First-principles data

Q: What does r2SCAN+SOC give for a substitutional Ca impurity at the Sr site (Ca(Sr)) in tetragonal Sr2Pt3AgAl4 (P-4m2) (1 in 8)?
A: The density of states N(E) averaged over approximately E_F ± 0.4 eV is 0.495 states/eV per atom.

Task: estimate the DFT (LDA) result for monoclinic Hf4Ni3Au (Pm).
Answer: density of states N(E) averaged over approximately E_F ± 0.4 eV 0.765 states/eV per atom

Task: estimate the rMS-RPBEl result for a substitutional Mg impurity at the Sc site (Mg(Sc)) (site 2 of 2) in tetragonal Sc4ZrPd5 (P4/mmm) (25% Mg).
Answer: density of states N(E) averaged over approximately E_F ± 0.4 eV 0.675 states/eV per atom

Task: estimate the SCAN+rVV10 result for Nb2Cr3Si (P63/mmc).
Answer: density of states N(E) averaged over approximately E_F ± 0.4 eV 0.527 states/eV per atom

Task: estimate the DFT-PBEsol result for a neutral Co-on-Al antisite defect (Co(Al)) in tetragonal TiCoNi2Al4 (P4/mmm) (32-atom cell).
Answer: density of states N(E) averaged over approximately E_F ± 0.4 eV 0.609 states/eV per atom

Q: What does DFT-r2SCAN give for monoclinic Ca3Al2Si2 (C2/m)?
A: The density of states N(E) averaged over approximately E_F ± 0.4 eV is 0.279 states/eV per atom.

Q: What does DFT-r2SCAN give for tetragonal MgAgSn (I4/mmm)?
A: The density of states N(E) averaged over approximately E_F ± 0.4 eV is 0.346 states/eV per atom.

Task: estimate the DFT-r2SCAN result for a substitutional Zr impurity at the W site (Zr(W)) in triclinic WTi2VC4 (P-1) (1 in 4).
Answer: density of states N(E) averaged over approximately E_F ± 0.4 eV 0.369 states/eV per atom

Q: What does DFT (LDA) give for orthorhombic Sc6Ir5Pt (Cmmm)?
A: The density of states N(E) averaged over approximately E_F ± 0.4 eV is 0.351 states/eV per atom.

Task: estimate the r2SCAN+rVV10 result for Pt2Sn3 (P63/mmc).
Answer: density of states N(E) averaged over approximately E_F ± 0.4 eV 0.307 states/eV per atom

Task: estimate the r2SCAN+SOC result for hexagonal Ti2ZnN (P6_3/mmc).
Answer: density of states N(E) averaged over approximately E_F ± 0.4 eV 0.495 states/eV per atom

Q: What does DFT-PBEsol give for Cu substituting for Pt (site 2 of 2) in Pt3Si (Pnma) (1 in 24)?
A: The density of states N(E) averaged over approximately E_F ± 0.4 eV is 0.290 states/eV per atom.

Q: What does BEEF-vdW give for a neutral vacancy on the Sb sublattice (V(Sb)) in hexagonal Zr5Sb3P (P6_3/mcm) (36-atom cell)?
A: The density of states N(E) averaged over approximately E_F ± 0.4 eV is 0.596 states/eV per atom.

Task: estimate the DFT-r2SCAN result for Pd6In5Sn3 (Cm).
Answer: density of states N(E) averaged over approximately E_F ± 0.4 eV 0.367 states/eV per atom and ΔE_mix vs. C2/m Pd3In4 and C2/m Pd3Sn4 -12.63 meV per atom

Q: What does DFT-r2SCAN give for a substitutional Mg impurity at the Ge site (Mg(Ge)) in hexagonal Mn3Ge (P6_3/mmc) (1 in 6)?
A: The density of states N(E) averaged over approximately E_F ± 0.4 eV is 0.700 states/eV per atom, the spin polarization around the Fermi energy is -32.95 %, the total spin magnetic moment of the cell is 60.46 Bohr magnetons and the maximum local spin moment is 3.521 Bohr magnetons.

Task: estimate the DFT-HSE06 result for monoclinic GeSi12C3 (Cm).
Answer: density of states N(E) averaged over approximately E_F ± 0.4 eV 0.084 states/eV per atom